Calculations on the (111) facet of Mg2RuH6 in Fm-3m (top layer MgH3, then Ru, from the bulk band edges) with hybrid DFT (HSE06) yield an electron affinity of 1.9 eV.

With hybrid DFT (HSE06), we obtain for the (010) facet of CdZnTe2 in Cm (top layer CdZnTe2, then CdZnTe2, from the bulk band edges) an electron affinity of 3.7 eV.

With hybrid DFT (HSE06), we obtain for the (100) facet of half-Heusler ScNiSb (top layer ScSb, then Ni, from the bulk band edges) an electron affinity of 3.3 eV.

With hybrid DFT (HSE06), we obtain for the (100) facet of K2Na(NH2)3 in P4_2/m (top layer 2 H, then 2 H, 2 N, 2 H, NaN (out of NaNH2) and 4 K, from the bulk band edges) an electron affinity of 2.1 eV.

Calculations on the (10-10) facet of Cu2GaCrO4 in P-3m1 (top layer CuO2, then GaCr, from the bulk band edges) with hybrid DFT (HSE06) yield an electron affinity of 3.1 eV.

Calculations on the (110) facet of cubic Mg2Si (top layer half a plane of Mg2Si, then Mg2Si, from the bulk band edges) with DFT (r2SCAN) yield an electron affinity of 3.4 eV.

Calculations on the (31-42) surface of Sr6ScGa(BO3)6 in R-3 (ending in 2 O over Sr2B3O4, from the bulk band edges) with DFT (r2SCAN) yield an electron affinity of 0.7 eV.